crystal, space group, case, method, remark, result
reaction SiF3I* → SiF3* + I* on Si-terminated ZrSi2(021) (axes c < a < b), -, -, harmonic transition-state theory on rev-vdW-DF2, this method missed its lab check on barriers; the saddle is mainly another motion than the bond's breaking, log10 of the rate constant of the forward reaction in s⁻¹ at 200 °C 11.0; log10 of the rate constant of the forward reaction in s⁻¹ at 300 °C 11.2; log10 of the rate constant of the forward reaction in s⁻¹ at 400 °C 11.3; log10 of the reverse reaction rate per site in s⁻¹ at unit coverages and 300 °C -3.9; log10 of the reactive sticking probability at 300 °C -1.7
"thermal ALD of NiSi on Ni/Si-terminated NiSi(010) (axes b < a < c) from Ni(EtCp)2, then Si2Cl6, then H2", -, "doses: 10 Pa for 2 s then 100 Pa for 10 s then 100 Pa for 10 s, with 5 s purges", a mean-field microkinetic model on optB88-vdW//rev-vdW-DF2 (worse than guessing on published processes), "this model missed its lab check; growth from the precursor alone may be false; the model has no sink for the precursor's carbon, so any that stays limits growth; unlimited, CVD-like growth from an endless supply of gas, off the film's composition, with solid C favoured", net per-cycle Ni growth at 200 °C 0.63 atoms/nm²; net per-cycle Si growth at 200 °C 0.00 atoms/nm²
gas-phase dissociation SeMe(NHtBu) → Se(NHtBu) + CH3, -, -, r2SCAN-D4//ωB97X-D3(BJ), not checked against measurements, energy required to break the bond at T = 0 K 2.04 eV
diffusion of Cu through the fcc Ir lattice, -, -, DFT (PBEsol), the same calculation in r2SCAN missed its lab check, "Q_d, including any defect formation 4.36 eV"
gaseous Cu(Me-amd)2, -, "name: bis(N,N'-dimethylacetamidinato)copper", ωB97M-V without VV10//ωB97X-D3(BJ), not checked against measurements, rotationally averaged electronic polarisability in the static limit 23.9 Å3
"amorphous multicomponent oxide with In, Ga and Zn cations in a mole ratio of 1:2:1", -, "O atom (bonded to 1 In and 2 Ga; 2.94 Å from the defect) at interstitial H (charge +1; as a hydroxyl; nearest metals Ga at 2.3 Å, Ga at 2.6 Å, In at 2.7 Å, Ga at 2.8 Å and In at 3.0 Å)", HSE06 on r2SCAN geometries, such values missed their lab check; a learned potential made the glass, ¹⁷O C_Q 6.21 MHz
Ti2CN, I41/amd, "K migration by the vacancy mechanism, an ordered alloy, on Ti's site, paired with a vacancy of Ti", optB86b-vdW on r2SCAN geometries, the same calculation in r2SCAN missed its lab check, diffusion activation energy at constant vacancy concentration 4.02 eV
Be-Ti co-doped wurtzite GaN with 16.7% Be and 16.7% Ti on the cation sites, -, "0 GPa, one Ga32Be8Ti8N48 quasirandom supercell, spatially uniform +P to −P switching through P6_3/mmc", DFT-LDA, the same calculation in r2SCAN+rVV10 missed its lab check; real films switch at far lower fields, "E_c (intrinsic, max. path slope, forward) 24.9 MV/cm; E_c,int from the path's maximum slope, backward direction 25.0 MV/cm"
parallel bilayer of WSi2N4 in AbBcBbA AbBcBbA stacking, -, "1 GPa pressure applied perpendicular to the layers, first letter is the lowest site, anion sites in capitals", optB86b-vdW, not checked against measurements, energy (enthalpy) relative to AbBcBbA BcCaCcB stacking 80.10 meV per unit cell; interlayer distance between facing atomic planes 3.345 angstrom
bare GaN (10-10) substrate, -, "C atom (in C8H13Pt; bonded to 3 C, and to N of the surface) of reacted Pt(MeCp)Me3 (split into C8H13Pt (on Ga and N) and CH3 (on Ga)), θ = 1.01 nm⁻²", r2SCAN on r2SCAN+rVV10 geometries, other products may be lower, initial-state Bader charge of C (no core hole) 0.37 e; Bader charge of C with the core hole (hole charge included) -0.70 e; increase in the adsorbate's Bader electron population with the core hole (an overestimate of the charge transfer) 0.64
intermetallic Al3Hf, No. 139, "free-standing (101) nanofilm (thickness 1.16 nm), D0₂₂ structure, 13 atomic layers, Al-terminated on both faces with the cut 0.90 Å above the next Al layer", r2SCAN meta-GGA, partly reconstructed from the ideal cut, separation of atomic planes 1 and 2 from the top after relaxation 0.812 angstrom; separation of atomic planes 2 and 3 from the top after relaxation 0.731 angstrom; separation of atomic planes 3 and 4 from the top after relaxation 1.049 angstrom
α-cristobalite SiO2(101) with a single-silanol density of 4.9 nm⁻², -, "band of the Mo-O stretch of O bonded to Mo and Si (mixed with the Si-O stretch of O bonded to Mo and Si; one mode per cell) at the reacting site before the step O-MoCl4* + N2H4 → O-MoCl3(NHNH2)* + HCl (earlier: MoCl5 binds at O-H and loses Cl as HCl), A_cell = 1.6 nm²", r2SCAN+rVV10, -, average interatomic distance in the bonds that stretch 1.791 angstrom; Cartesian interatomic force constant along the bond 28.7 eV/Å²; contribution of the assigned motion to the band 40 %
WCl6 on 1 ML H-capped Si(111) (one H atop each top Si), -, "coverage 0.87 × 10¹⁴ cm⁻², molecular state", r2SCAN+rVV10, "the gap nearly closes, so it's sensitive to the cell and method", "distortion energy of the surface on adsorption 0.00 eV; molecular deformation energy on adsorption 0.01 eV; interaction energy (E_int) of the distorted fragments, adsorbate and surface -0.46 eV; E_c^nl contribution to E_ads -0.30 eV"
cassiterite (tin dioxide), -, "fluorine–nitrogen complex (F_O–N_O), charge +1, spin 1/2, about C2v symmetry, nucleus: Sn with 4 O at 2.01 to 2.05 Å, 1 N at 2.09 Å and 1 F at 2.24 Å, 2.09 Å from the atom with the most spin, mean of 2 alike", HSE06 hybrid DFT, the isotropic part lacks core polarization, smallest-magnitude principal value of the ¹¹⁹Sn hyperfine tensor 419 MHz; A(¹¹⁹Sn) principal value (middle in magnitude) 420 MHz; principal ¹¹⁹Sn hyperfine coupling constant of largest magnitude 450 MHz
Si-O bond breaking by H2F3⁻(aq) in SiO2 modeled as a Si(OSiH3)(OH)2-OH cluster, -, "with 3 extra explicit water molecules and 1 M etchant, via an associative route other than the lowest route identified", r2SCAN-D4/SMD//B3LYP-D4, this method missed its lab check, Gibbs energy of activation at 25 °C taken as the largest increase from the reactants or any preceding minimum 39.9 kJ mol⁻¹
"amorphous multicomponent oxide with In, Ga and Zn cations in a mole ratio of 1:4:1", -, "Ga atom (bonded to 4 O at 1.82 to 1.85 Å) (the higher in coupling of 2 such), sample 4, generated by quenching, no defect introduced", LAK on r2SCAN geometries, such values missed their lab check; a learned potential made the glass, quadrupole interaction constant C_Q of the ⁷¹Ga nucleus 13.1 MHz
germanium, -, "sulfur–silicon complex (S_Ge–Si_Ge), at the measured lattice, charge +1, spin 1/2, about Cs symmetry, nucleus: Ge with 4 Ge at 2.42 to 2.44 Å, 2.42 Å from the atom with the most spin", DD-PBE0 on HSE06 geometries, -, N↑ − N↓ in the atom's Voronoi cell 0.038 electrons
gaseous IrCl(OH), -, name: chloro(hydroxo)iridium, binary-encounter-Bethe (BEB) theory on G0W0 levels//ωB97X-D3(BJ), not checked against measurements, total electron impact ionisation cross-section at 70 eV 11.6 Å²; total electron impact ionisation cross-section at 100 eV 11.3 Å²; total electron impact ionisation cross-section at 200 eV 9.15 Å²; total electron impact ionisation cross-section at 500 eV 5.46 Å²; total electron impact ionisation cross-section at 1000 eV 3.34 Å²
HCO on PF3-precovered Rh(111) (3.0 PF3/nm²), -, lateral cell area: 1.01 nm², r2SCAN+rVV10//rev-vdW-DF2, the same calculation in rev-vdW-DF2 missed its lab check on clean surfaces; an adsorbed state may be short-lived; the slab's lower magnetic state isn't used, ΔΔE_ads vs. clean surface (positive = weaker binding) -0.03 eV
a-Al2O3 on a-InGa3Zn2O8, -, In atom (bonded to 6 O at 2.05 to 2.49 Å; 2.5 Å from the defect's centre; 1.5 Å into the amorphous InGa3Zn2O8 from the interface) at an O vacancy with added 2 H (charge +2; 0.1 Å into the amorphous Al2O3 from the interface) in a stack, HSE06 ΔSCF, atoms' shifts narrowly missed their lab check; one small model of the interface; includes a wider rearrangement of the stack, core-level shift (CLS) of In 3d from its mean binding energy inside the pristine (defect-free) amorphous InGa3Zn2O8 0.65 eV
rearranged bare β-Si3N4(0001) after chlorine adsorption to a coverage of 4.0 nm⁻², -, A = 1.50 nm² per surface cell, r2SCAN+rVV10, "a rebuilt layer, which a real surface needn't reach", number of cleaved back bonds in the supercell 13
"Si0.5Ge0.5(100)-p(2×2) (clean, asymmetric-dimer model)", -, "N atom (in C6H18N3Sn; bonded to 2 C and Sn, and to Si of the surface) of reacted Sn(NMe2)4 (split into C6H18N3Sn (on Ge and Si) and C2H6N (on Si)), θ = 0.82 nm⁻²", PBEsol ΔSCF on r2SCAN+rVV10 geometries, "its lab check passed, but had no case like this; one random arrangement of the alloy; other products may be lower", "N 1s binding energy (referenced to the vacuum level of the adsorbate-free surface, calibrated to one measured line) 404.29 eV"
baddeleyite-type hafnium oxide, -, "carbon–niobium complex (C_O–Nb_Hf), charge +2, spin 1/2, on the O site with 3 Hf at a mean 2.08 Å, about C1 symmetry, nucleus: Hf with 7 O at 2.04 to 2.29 Å, 3.06 Å from the atom with the most spin", HSE06 hybrid DFT, hardly checked against measurements for such a metal; the isotropic part lacks core polarization, A_iso(¹⁷⁷Hf) 15.9 MHz; ¹⁷⁷Hf dipolar HFC A_dip (A∥ = A_iso + 2A_dip) 1.08 MHz
vacant O site near the boundary between Al2SiO5 and GaN(0001), -, "3.0 Å into amorphous Al2SiO5 from interface 1 (Ga face, (0001), of GaN against Al2SiO5), site bonded to 1 Al + 1 Si", HSE06 hybrid DFT, one site in one model, "total spin moment in charge state +1 1 μ_B; smallest Si-Al spacing across the vacancy for defect charge +1 3.29 angstrom; max. Hirshfeld spin per atom (Si, q = +1) 0.59 μ_B"